| compound | symmetry | system | theory | remark | result |
|---|---|---|---|---|---|
| anatase TiO<sub>2</sub>:Ga,Sb (1 Ga and 1 Sb at Ti sites, 16-formula-unit cell) | - | configuration: lowest-energy found, stress: none, space group: Pm | DFT (PBEsol) | not checked against measurements | calculated band gap 2.27 eV |
| α-cristobalite SiO<sub>2</sub>(101) slab bearing 4.9 single silanols (≡Si-OH) per square nanometer of surface | - | band of the Si-O stretch of OH bonded to Si (mixed with the bend of OH bonded to Si; motion of the slab's own bonds; the lower in wavenumber of 2 such; 2 modes per cell) at the reacting site before the step O-H* + Ir(MeCp)(chd) → O-Ir(chd)* + MeCpH (chd = 1,3-cyclohexadiene), 1.6 nm² supercell | DFT (PBEsol) | - | mean length of the stretching bonds 1.642 Å |
| amorphous indium gallium oxide with an atomic In:Ga ratio of 1:1 | - | O atom (bonded to 3 Ga; 3.24 Å from the defect) at an O vacancy holding one H (charge -1; as H on metal; the missing O was bonded to 3 In and 1 Ga; nearest metals In at 1.6 Å, Ga at 1.7 Å, In at 2.4 Å, In at 2.4 Å and Ga at 3.6 Å) | HSE06 on r²SCAN geometries | such values missed their lab check; a learned potential made the glass; metals trap two of the electrons, and in HSE06 such forms are almost never as stable as charge +1 | quadrupole coupling C_Q of ¹⁷O 7.24 MHz |
| Fe_2 cluster supported on a MoTe<sub>2</sub> monolayer | - | lowest-energy isomer identified, without surface reaction | DFT (PBEsol) | the same calculation in r2SCAN+rVV10 missed its lab check; an atom lies within the surface; includes the cost of raising sunken adatoms to the surface; rests on an intact structure that is metastable against reacting with the surface | binding energy per atom against isolated adatoms (positive if bound) -1.07 eV; energy to detach one atom as an isolated adatom -2.14 eV |
| alpha-AlF3 | R-3c | Er on Al's site | r²SCAN with HSE06 band edges + a polaron self-interaction correction | such peaks were too low in GaN | emission peak if radiative (electron capture at charge +1) 6.08 eV |
| bixbyite indium sesquioxide | Ia-3, cubic | defect pair of a Zn atom occupying an In lattice site and a Ga atom occupying an In lattice site, charge 0, spin 1/2, on the In site with 6 O at a mean 2.18 Å and the In site with 6 O at a mean 2.19 Å, about C1 symmetry, nucleus: Ga with 6 O at 1.97 to 2.12 Å, part of the defect, 2.12 Å from the atom with the most spin | HSE06 hybrid DFT | a lower, rearranged state exists; the isotropic part lacks core polarization | principal ⁶⁹Ga hyperfine value (smallest in size) -41.8 MHz; principal ⁶⁹Ga hyperfine value (middle in size) -43.5 MHz; principal ⁶⁹Ga hyperfine value (largest in size) -44.3 MHz |
| ordered Mg<sub>0.5</sub>Zn<sub>0.5</sub>O | Pmc2<sub>1</sub>, orthorhombic | interstitial F atom, atomically ordered alloy | HSE06 hybrid DFT | the guest may have taken a host atom's site | distance from the F atom to its nearest neighbour, Mg (charge +1) 2.02 Å |
| interstitial O atom close to the interface between SiO<sub>2</sub> and 4H-SiC(11-20) | - | d = 0.0 Å from interface 1 into a-SiO<sub>2</sub>, bonding: 3 Si (q = +2), 2 Si (q = -2) | HSE06 hybrid DFT | one site in one model; shallow levels aren't counted; includes a wider rearrangement of the stack; the defect moves or rebonds away from this site; its depth differs with its charge | stable charge with the Fermi level at the VBM of 4H-SiC 2 e; stable charge with the Fermi level at the CBM of 4H-SiC -2 e |
| gaseous NiH(dmap) | - | dmap: 1-dimethylamino-2-propoxide | ωB97X-D3(BJ) | - | dipole moment 4.65 D |
| an O vacancy in amorphous Sn-Zn oxide (Sn:Zn = 2:1) | - | - | DD-PBE0 | a learned potential made the glass; not checked against measurements | standard deviation over sites of the lowest single-hop barrier (charge +2, the vacancy moves) 0.44 eV |
| Si | Fd-3m | O on Si's site at the Lomer edge dislocation, Burgers vector 1/2⟨110⟩, line along ⟨110⟩, glide plane (001), core structure: 5/7 ring, one defect per 15.4 Å of line | r2SCAN meta-GGA | the crystal between the cell's cores is strongly sheared | distance from O to its nearest atom (at the core, charge 0) 1.69 Å; Löwdin charge of O (at the core, charge 0) -0.78 e; distance of its best site from the core's centre (charge 0) 2.0 Å; excess Voronoi volume of its best site in the clean core (charge 0) -7.1 % |
| ordered Hf<sub>0.5</sub>Zr<sub>0.5</sub>O<sub>2</sub> | Pc, monoclinic | defect pair of a Mg atom occupying a Hf lattice site and a La atom occupying a Hf lattice site, polar orthorhombic phase, Hf and Zr in alternate (001) planes, charge 0, spin 1/2, about C1 symmetry, nucleus: Zr with 7 O at 2.05 to 2.27 Å, 2.09 Å from the atom with the most spin | PBEsol on HSE06 geometries | a lower, rearranged state exists; the isotropic part lacks core polarization | axial ⁹¹Zr hyperfine coupling b (A∥ = a + 2b) 0.41 MHz |
| a-InGaZnO (In:Ga:Zn = 10:1:1) | - | O atom (bonded to 3 In; 3.13 Å from the defect) at an O vacancy with one H 3.3 Å away (charge -1; as H on metal; the missing O was bonded to 2 Ga and 1 Zn; the metals nearest to the vacant site are Ga at 1.6 Å, In at 2.0 Å, Ga at 2.2 Å, Zn at 3.3 Å and In at 3.7 Å) | r2SCAN meta-GGA | such values missed their lab check; a learned potential made the glass; it may ionize in a larger cell; metals trap two of the electrons, and in HSE06 such forms are almost never as stable as charge +1; includes a lasting rearrangement of the glass | quadrupole coupling C_Q of ¹⁷O 5.19 MHz; field-gradient asymmetry η 0.12 |
| gas-phase reaction La(C5Me5)3 → La(C5Me5)2 + C5Me5 | - | - | a collision-limit estimate on r²SCAN-D4//PBE0-D3(BJ) | not checked against measurements; the functionals disagree widely | log10 of an upper bound on the high-pressure rate constant in s⁻¹ (200 °C) -5.5; log10 of an upper bound on the high-pressure rate constant in s⁻¹ (300 °C) -0.5; log10 of an upper bound on the high-pressure rate constant in s⁻¹ (400 °C) 3.0 |
| ScAl7N8 | Cm | K on Al's site, an ordered alloy, on the 2a site with 4 N neighbours at a mean 1.91 Å | HSE06 hybrid DFT | - | distance from the K atom to its nearest neighbour, N (charge +2) 2.36 Å; displacement of the K atom from the lattice site (charge +2) 0.06 Å; distance from the K atom to its nearest neighbour, N (charge +1) 2.36 Å; displacement of the K atom from the lattice site (charge +1) 0.05 Å; distance from the K atom to its nearest neighbour, N (charge 0) 2.35 Å; displacement of the K atom from the lattice site (charge 0) 0.18 Å |
| 4H-carborundum | - | defect pair of an interstitial O atom and a Cl atom occupying a C lattice site, 4H host, defect of charge +3 at the C site having 4 Si atoms between 1.88 and 1.90 Å away | r2SCAN meta-GGA | such values missed their lab check | initial-state C 1s binding-energy shift from the perfect crystal (one atom 3.5 Å from the defect's centre, the lower in value of 2 sorts there) 0.90 eV; initial-state C 1s binding-energy shift from the perfect crystal (one atom 3.5 Å from the defect's centre, the higher in value of 2 sorts there) 1.15 eV; initial-state Si 2p binding-energy shift from the perfect crystal (one atom 3.8 Å from the defect's centre) 0.69 eV; initial-state C 1s binding-energy shift from the perfect crystal (one atom 4.1 Å from the defect's centre) 1.02 eV |
| germanium vacancy close to the Ge(001)/Al<sub>2</sub>O<sub>3</sub> interface | - | 0.6 Å into the Ge from interface 1, the upper (001) face of Ge against Al2O3, at a site bonded to 2 Ge + 2 O | HISS | one site in one model; includes a wider rearrangement of the stack; the carrier is trapped on other atoms nearby; its rebonding leaves an atom further out short of a bond; not converged with the cell's size; the same calculation in HSE06 missed its lab check | transition level above valence band of Ge (0/-1) 0.17 eV; transition level above valence band of Ge (-1/-2) 0.79 eV |
| anatase (titania) | - | Ni atom occupying a Ti lattice site, charge -2, spin 1, about D2d symmetry, nucleus: Ti with 6 O at 1.83 to 2.00 Å, 3.74 Å from the atom with the most spin, mean of 4 alike | HSE06 hybrid DFT | - | net spin on the atom (in its Voronoi cell) 0.014 electrons; net d spin on the atom (in its PAW sphere) 0.015 electrons |
| CH<sub>3</sub>CHOH adsorbed on the Mo(110) surface with 2.3 preadsorbed EtCp ligands per nm² | - | 1.75 nm² surface supercell | RPBE//rev-vdW-DF2 | the same calculation in rev-vdW-DF2 missed its lab check on clean surfaces | formation energy (against CH4(g), H2O(g) and H2(g)) 2.61 eV |
| Ti2CN | I41/amd | Re migration by the vacancy mechanism, an ordered alloy, on Ti's site, paired with a vacancy of Ti | r2SCAN meta-GGA | not checked against measurements | solute-vacancy binding energy (positive if they attract) 0.48 eV |
| θ-CuAl<sub>2</sub>(001) (Al-terminated)/WC-type TaN(0001) (N-terminated) CSL interface with Cl in place of Cu | - | 1 solute per 1.08 nm², 3:15 surface unit cell match, twist angle 15°, TaN strain 0.1% and -3.7% | RPBE | the same calculation in r2SCAN missed its lab check; an idealized interface, with no sites tried inside the TaN; the fracture surfaces are metastable; may depend strongly on the coverage; the conductor would break within itself first | Rice-Wang change in the work of separation per solute atom (negative if embrittling) (solute on the CuAl2 fracture surface) -1.85 eV |
| germanium vacancy close to the Ge(001)/HfO<sub>2</sub> interface | - | 4.7 Å from interface 1 into the Ge, upper (001) Ge face in contact with HfO<sub>2</sub>, 4×Ge bonds at the site, E<sub>F</sub> at Ge valence-band top, chemical potential from Ge | HISS | one site in one model; not checked against measurements | formation energy (charge +2) 3.84 eV; formation energy (charge +1) 3.66 eV; formation energy (charge 0) 3.68 eV; formation energy (charge -3) 5.30 eV |
| NH<sub>3</sub>* + F* → NH<sub>2</sub>* + HF* on Rh(111) predosed to 11.9 F per nm² | - | 1.01 nm² surface supercell | harmonic transition-state theory on RPBE//rev-vdW-DF2 | the barrier may be too high, as the path starts above the reactants' lowest state; the saddle has no imaginary mode on a rigid slab | log10 of the forward rate constant in s⁻¹ (200 °C, per site at unit coverages) -0.2; log10 of the forward rate constant in s⁻¹ (300 °C, per site at unit coverages) 2.2; log10 of the forward rate constant in s⁻¹ (400 °C, per site at unit coverages) 3.9 |
| a-InGaZnO (In:Ga:Zn = 2:3:1) | - | Ga atom (bonded to 5 O; 2.34 Å from the defect) at interstitial H (charge -1; as a hydroxyl; nearest metals Ga at 2.3 Å, Ga at 2.3 Å, Ga at 2.7 Å, In at 2.8 Å and In at 2.9 Å) | r2SCAN meta-GGA | such values missed their lab check; a learned potential made the glass; metals trap two of the electrons, and in HSE06 such forms are almost never as stable as charge +1 | quadrupole coupling C_Q of ⁷¹Ga -16.9 MHz; field-gradient asymmetry η 0.43 |